α-cristobalite SiO2(101) with 2.4 OSiMe3 and 2.4 OH per nm², band of the antisymmetric deformation of CH3 bonded to Si (6 modes per cell) at the reacting site after the step O-H* + HfCl4 → O-HfCl3* + HCl, 1.6 nm² cell by DFT-PBEsol (remark: not checked against measurements; one of several forms of this termination; the product may have lower forms; rough, from few k-points) → per-cell infrared absorption intensity summed over x and y in the surface plane 61 km/mol
bare β-Si3N4(0001), band of the symmetric N-C stretch of CH3 bonded to N (mixed with the rock of CH3 bonded to N; Si-N stretch of N bonded to two C and Si; one mode per cell) at the reacting site after the step SiMe3(NMe2) → SiMe3* + NMe2*, 1.5 nm² cell by DFT-PBEsol (remark: not checked against measurements; the product may have lower forms) → integrated IR absorption intensity per cell, polarised along the surface normal 24 km/mol
dimerized Si(100) slab (2×1 reconstruction, one terminal H per dimer atom), band of the Si-H stretch of SiH bonded to three Si (3 modes per cell) at the reacting site before the step Si-H* + Hf(NEt2)4 → Si-Hf(NEt2)3* + HNEt2, simulation cell of 1.2 nm² by rev-vdW-DF2 (remark: not checked against measurements) → integrated IR absorption intensity per cell, polarised along the surface normal 52 km/mol
hydroxylated α-Al2O3(0001) surface with 15.3 bridging OH groups per nm², band of the O-H stretch of hydrogen-bonded OH bonded to two Al (the lower in wavenumber of 2 such; one mode per cell) at the reacting site after the step O-SiMe3* + AlMe3 → O-AlMe2* + SiMe4 (earlier: SiMe3(NMe2) binds at O-H and loses NMe2 as HNMe2), simulation cell of 1.4 nm² by r²SCAN+rVV10 (remark: not checked against measurements; the product may have lower forms) → integrated IR absorption intensity per cell, polarised along the surface normal 230 km/mol
hydroxylated (-111) face of monoclinic-phase HfO2 with singly coordinated OH at 2.3 nm⁻² and bridging OH at 2.3 nm⁻², band of the bend of OH bonded to two Hf (the 4th highest in wavenumber of 4 such; one mode per cell) at the reacting site after the step O-H* + Si(nPr)Cl3 → O-Si(nPr)Cl2* + HCl, simulation cell of 1.3 nm² by r²SCAN+rVV10 (remark: not checked against measurements; the product may have lower forms) → integrated IR absorption intensity per cell, polarised along the surface normal 4.8 km/mol
uncovered (0001) face of ruthenium, band of the symmetric Ru-O stretch of OH bonded to three Ru (one mode per cell) at the reacting site after the step H2O → OH* + H* (H2O dissociates at a bond to H), simulation cell of 1.0 nm² by r²SCAN+rVV10 (remark: not checked against measurements; the product may have lower forms) → integrated IR absorption intensity per cell, polarised along the surface normal 2.2 km/mol
InGaZnO4 (amorphous, surface OH: 6.9 nm⁻²), band of the torsion of OH bonded to Ga (one mode per cell) at the reacting site before the step O-H* + Si2Cl6 → O-Si(SiCl3)Cl2* + HCl (SiCl3 = trichlorosilyl), simulation cell of 1.2 nm² by rev-vdW-DF2 (remark: not checked against measurements; one small patch, and a learned potential made the glass) → integrated IR absorption intensity per cell, polarised along the surface normal 15 km/mol
bare Mo(110), band of the antisymmetric Mo-O stretch of O bonded to C and three Mo (mixed with the skeletal bend at Mo bonded to 10 Mo and O; one mode per cell) at the reacting site before the step OMe* + H* → MeOH (earlier: MeOH dissociates at a bond to H), 1.1 nm² cell by rev-vdW-DF2 (remark: not checked against measurements) → integrated IR absorption intensity per cell, polarised along the surface normal 0.0 km/mol